Q: What does PBEsol give for Mg at the Σ5 (310)[001] symmetric tilt grain boundary in fcc Al (one solute atom per 1.01 nm²) (remark: the same calculation in r2SCAN missed its lab check)?
A: The E<sub>seg</sub>,min (from a bulk Al substitutional site, negative if bound) is -0.49 eV.